Simulation summary

- C16H20N2O8 (P-1): DFT-HSE06 calculated direct gap E_g^dir 2.84 eV, calculated band gap including spin-orbit coupling 2.66 eV
- CuMg2V2O8 (P21/c): DFT-HSE06 calculated direct gap E_g^dir 3.67 eV
- GdPuH2I4 (P-6m2): DFT-HSE06 calculated direct gap E_g^dir 2.98 eV
- Li4Co3Mn(PO4)4 (Pm): r2SCAN+U calculated direct gap E_g^dir 2.92 eV
- AlAm2TaO6 (I4/m): DFT-r2SCAN calculated direct gap E_g^dir 0.45 eV, calculated band gap including spin-orbit coupling 0.06 eV
- CsKV2Cl8 (R-3): DFT-HSE06 calculated direct gap E_g^dir 3.60 eV
- CrPoBr (P3m1): DFT-HSE06 calculated direct gap E_g^dir 1.93 eV
- LiNbAs2O6 (C2): DFT-HSE06 calculated direct gap E_g^dir 4.57 eV, calculated band gap including spin-orbit coupling 4.48 eV
- BaPd(PO4)2 (C2/m): DFT-HSE06 calculated direct gap E_g^dir 3.00 eV, calculated band gap including spin-orbit coupling 2.62 eV
- CuAlZrS4 (Imma): DFT-HSE06 calculated direct gap E_g^dir 0.87 eV, calculated band gap including spin-orbit coupling 0.86 eV, calculated minimum vertical band gap in the presence of SOC 0.86 eV
- LiAl5Se8 (P-42m): DFT-HSE06 calculated direct gap E_g^dir 3.04 eV, calculated band gap including spin-orbit coupling 2.71 eV
- Rb5IBr4 (Immm): DFT-HSE06 calculated direct gap E_g^dir 5.01 eV, calculated band gap including spin-orbit coupling 4.75 eV, calculated minimum vertical band gap in the presence of SOC 4.75 eV
- CaIn4Se7 (Pmn21): r2SCAN+rVV10 calculated direct gap E_g^dir 1.72 eV
- C8H14ClNO (P21): DFT-HSE06 calculated direct gap E_g^dir 5.06 eV, calculated band gap including spin-orbit coupling 5.06 eV
- Ca7CoN6 (Pbcn): DFT-HSE06 calculated direct gap E_g^dir 2.00 eV
- K2Cd2SeS2 (C2/m): DFT-HSE06 calculated direct gap E_g^dir 1.82 eV, calculated band gap including spin-orbit coupling 1.77 eV
- Sr3P3N7 (P2/c): GW (G0W0 from r2SCAN) calculated direct gap E_g^dir 5.32 eV, Z_VBM 0.79, QP weight at the CBM 0.84, calculated band gap including spin-orbit coupling 5.15 eV, calculated minimum vertical band gap in the presence of SOC 5.32 eV
- Na3La2YS6 (C2/m): DFT-HSE06 calculated direct gap E_g^dir 3.55 eV, calculated band gap including spin-orbit coupling 3.35 eV
- TlTaOI4 (C2): DFT-HSE06 calculated direct gap E_g^dir 1.63 eV, calculated band gap including spin-orbit coupling 1.05 eV, calculated minimum vertical band gap in the presence of SOC 1.36 eV
- Rb4CaCl6 (R-3c): DFT-HSE06 calculated direct gap E_g^dir 6.45 eV, calculated band gap including spin-orbit coupling 6.41 eV
- manganese hexafluorozirconate (C2/m): r2SCAN+U+rVV10 calculated direct gap E_g^dir 4.43 eV
- Ag2Hg2Te3O12 (P21/c): DFT-HSE06 calculated direct gap E_g^dir 1.60 eV, calculated band gap including spin-orbit coupling 1.55 eV, calculated minimum vertical band gap in the presence of SOC 1.55 eV
- Rb3NaF4 (I4/mmm): DFT-HSE06 calculated direct gap E_g^dir 7.48 eV, calculated band gap including spin-orbit coupling 7.44 eV
- TbPSe4 (P-1): r2SCAN+rVV10 (remark: 4f levels left out) calculated direct gap E_g^dir 1.51 eV